Simulation summary

reaction Ru(CH2CHCHCH2)(PhEt)* + O* → Ru(CH2CHCHCH)(PhEt)* + OH* on Ru(0001), PhEt: ethylbenzene | harmonic transition-state theory on rev-vdW-DF2 (remark: this method missed its lab check on barriers) | log10 of the forward rate constant in s⁻¹ (200 °C, per site at unit coverages): -1.6 | log10 of the forward rate constant in s⁻¹ (300 °C, per site at unit coverages): 0.9 | log10 of the forward rate constant in s⁻¹ (400 °C, per site at unit coverages): 2.7 | log10 of the backward rate constant in s⁻¹ (300 °C, per site at unit coverages): -0.8
*MoOCl4 → *MoCl4 + *O on Mo(110) predosed with silicon to 10.7 atoms nm⁻², 1.12 nm² surface supercell | harmonic transition-state theory on optB88-vdW//rev-vdW-DF2 (remark: the same calculation in rev-vdW-DF2 missed its lab check on clean surfaces' barriers; the surface itself rearranges; an adsorbed state may be short-lived; it may split as it lands; a ligand has nearly left the adsorbed molecule; may be too fast, as any rise to the separated fragments isn't counted) | log10 of the forward rate constant in s⁻¹ (200 °C): 6.9 | log10 of the forward rate constant in s⁻¹ (300 °C): 7.9 | log10 of the forward rate constant in s⁻¹ (400 °C): 8.5
HCOOH* → CHOH* + O* on Rh(111) precovered with 6.0 CO/nm², 1.01 nm² surface supercell | harmonic transition-state theory on optB88-vdW//rev-vdW-DF2 (remark: the same calculation in rev-vdW-DF2 missed its lab check on clean surfaces' barriers) | log10 of the forward rate constant in s⁻¹ (200 °C): -2.1 | log10 of the forward rate constant in s⁻¹ (300 °C): 0.2 | log10 of the forward rate constant in s⁻¹ (400 °C): 1.9 | log10 of the backward rate constant in s⁻¹ (300 °C, per site at unit coverages): 6.9 | log10 of the reaction probability per collision from the gas (300 °C, if the layer doesn't block it): -7.2
the reaction cyclo[C(CH3)CH2CH2CH2CH2]* → cyclo[C(CH3)CH2CH2CH2CH]* + H* on Ir(111) | harmonic transition-state theory on optB88-vdW//rev-vdW-DF2 (remark: the same calculation in rev-vdW-DF2 missed its lab check on barriers) | log10 of the forward rate constant in s⁻¹ (200 °C): 9.0 | log10 of the forward rate constant in s⁻¹ (300 °C): 9.7 | log10 of the forward rate constant in s⁻¹ (400 °C): 10.2 | log10 of the backward rate constant in s⁻¹ (300 °C, per site at unit coverages): 5.8